methylated amorphous SiO2 (a model of SiOCH), with 2.8 Si-CH3 and 1.4 OH per nm², reaction Ru(tmm)(CO)3 → Ru(tmm)(CO)2* + CO (Ru(tmm)(CO)3 = tricarbonyl(trimethylenemethane)ruthenium) at a full inhibitor layer of (dimethylamino)dimethyl(3,3,3-trifluoropropyl)silane (bound by SiMe2(C2H4CF3)(NMe2) + H* → SiC5H10F3* + C2H7N; 0.7 per nm²), 1.45 nm² cell / ωB97M-V//r2SCAN+rVV10 (remark: not checked against measurements; one patch of a glass that a learned potential made; the slab may have a lower form) / energy of the transition state with respect to the separated reactants: 1.05 eV / activation barrier from the adsorbed state: 1.68 eV / change in transition-state energy on inhibition, inhibited minus uninhibited, most favourable site on each surface: -0.07 eV / reaction energy to the adsorbed products, relative to the separated reactants: 0.95 eV / reaction energy from the separated reactants to the separated products: 1.14 eV